At the r2SCAN+D3(BJ)-ATM level, a substitutional bismuth impurity at the germanium site (Bi<sub>Ge</sub>) in willemite-type zinc orthogermanate (1 in every 6 substituted) shows a net spin moment of the cell of 1 μB and a largest spin moment on one atom of 0.309 μB. According to LDA, an Al<sub>2</sub>InNi<sub>3</sub>(1 1 0) slab [P4/mmm, No. 123] (4.1 Å slab) has a work function of 4.78 eV. At the r²SCAN level, a ZnZr<sub>2</sub>N(0 0 1) slab [Cmcm, No. 63] (6.6 Å slab) shows a surface energy of 1.72 J/m2. According to EAM (force field), Au<sub>3</sub>Pd<sub>3</sub>Mg [P6<sub>3</sub>/m, No. 176] has a lowest optical phonon at the zone centre (negative if imaginary) of 59.61 cm⁻¹.